Simulation summary

Calculations on GaAl6SbAs6 [Cm, #8] with rSCAN (remark: doubtful) yield a mean electron effective mass of 0.32 m_e.